## Hg<sub>2</sub>Te<sub>3</sub>Zn (P-3m1, #164)
DFT-PBEsol results
cell volume per atom: 25.6 Å^3/atom

## HfSe<sub>6</sub>TiZr (P312, #149), (0001) in-plane biaxial strain of +0.5%
HSE06+D3 results
cell volume per atom: 24.8 Å^3/atom

## FeV2InN (P4/mmm), on the lattice of FeCo2InN
DFT-r2SCAN results
total magnetic moment per atom: 0.37 μB/atom

## Pb3ZnSSe3 (Cm)
MACE-MPA-0 (machine-learned potential) results
remark: without LO-TO splitting
ω<sub>max</sub>(Γ): 205 cm⁻¹

## CrHf<sub>2</sub>N (P6<sub>3</sub>/mmc, #194)
DFT-HSE06 results
remark: not the ground state; doubtful: it includes the strain energy of another functional's geometry
E<sub>f</sub>: -0.70 eV per atom

## Rb2BaZn2S4 (P-1)
DFT-HSE06 results
calculated E<sub>gap</sub>: 3.07 eV

## Cd<sub>5</sub>HgS<sub>3</sub>Te<sub>3</sub> (Cm, #8)
mTASK results
electron effective mass m*: 0.15 m₀

## Ag<sub>3</sub>Co<sub>3</sub>CuIr (P-4m2, #115)
DFT-PBEsol results
calculated E<sub>gap</sub>: 0.00 eV

## Al<sub>8</sub>Ti (I4/mmm, #139)
PET-OMat-S (machine-learned potential) results
E<sub>f</sub>: -0.11 eV per atom

## AsInNi<sub>5</sub> (P4/mmm, #123)
LAK results
electronic DOS in a window of about ±0.2 eV centered on the Fermi energy: 0.207 states/eV per atom

## GeHfO<sub>8</sub>Si<sub>2</sub> (P3, #143), (0001) in-plane biaxial strain of +0.8%
DFT-PBEsol results
cell volume per atom: 19.0 Å^3/atom

## Hf<sub>2</sub>N<sub>4</sub>Ta<sub>3</sub> (P-3m1, #164)
DFT-r2SCAN results
cell volume per atom: 11.9 Å^3/atom

## Cd<sub>2</sub>CoC<sub>10</sub>N<sub>4</sub>O<sub>8</sub>H<sub>14</sub>Cl<sub>4</sub> (P-1, #2)
PBEsol+SOC results
largest local spin magnetic moment μ<sub>spin</sub>: 2.603 Bohr magnetons
max. abs. orbital moment on a single atom: 0.131 Bohr magnetons

## Pd<sub>7</sub>V<sub>5</sub> (C2/m, #12)
PBEsol+DMFT results
largest screened d-shell local moment in the paramagnetic phase: 0.811 Bohr magnetons
max. instantaneous d moment: 2.138 Bohr magnetons
effective mass enhancement: 1.557

## Hf<sub>2</sub>S<sub>8</sub>TaZr (P3m1, #156)
r2SCAN+rVV10 results
C<sub>33</sub>: 39.63 GPa
C<sub>44</sub>: 11.42 GPa
VRH Poisson's ratio: 0.219

## B<sub>2</sub>KO<sub>6</sub>Sb (R-3, #148)
optB88-vdW results
electron effective mass m*: 0.93 m₀

## Si<sub>2</sub>W<sub>3</sub> (P4/mbm, #127), (001) in-plane biaxial strain of +1%
DFT-HSE06 results
electronic DOS in a window of about ±0.2 eV centered on the Fermi energy: 0.365 states/eV per atom
strain-induced change in total energy: 3.023 meV per atom
average in-plane stress (σ<sub>xx</sub> + σ<sub>yy</sub>)/2 (tensile > 0): 3.509 GPa

## CuPdSr<sub>4</sub>Zn<sub>2</sub> (P-6, #174)
PET-OMat-S (machine-learned potential) results
Hill-averaged shear modulus G<sub>H</sub>: 15.71 GPa
aggregate Young's modulus Y (VRH): 39.02 GPa
largest normal-mode wavenumber at the simulation cell's Brillouin-zone center: 190.4 cm⁻¹
total energy with respect to the P-6m2-ordered phase: -4.991 meV per atom
VRH Poisson's ratio: 0.242
aggregate compressional wave velocity V<sub>P</sub>: 3.413 km s⁻¹

## BeHg<sub>2</sub>Se<sub>5</sub>Zn<sub>2</sub> (R3m, #160)
PET-OMat-S (machine-learned potential) results
cell volume per atom: 25.0 Å^3/atom

## L12 Fe<sub>3</sub>Ge, -2% uniaxial strain parallel to [001]
DFT (LDA) results
total magnetic moment per atom: 1.40 μB/atom
lab value: unstrained Fe3Ge (cubic, Pm-3m): saturation moment per atom = 1.65 μB

## CaMn<sub>2</sub>P<sub>2</sub> (I4/mmm, #139), (001) in-plane biaxial strain of -0.5%
DFT-PBEsol results
total magnetic moment per atom: 0.43 μB/atom

## Sc2IrCo (P4/mmm)
DFT-PBEsol results
E<sub>f</sub>: -0.69 eV per atom

## U2Rh2Sn (P4/mbm), +3% biaxial strain in the (001) plane
DFT-PBEsol results
remark: doubtful: the average over energy may be far from the value at the Fermi level itself, and can even change the other way
electronic DOS in a window of about ±0.2 eV centered on the Fermi energy: 2.175 states/eV per atom

## MnNi2Al3 (P4/mmm)
DFT-PBEsol results
B<sub>0</sub>: 163 GPa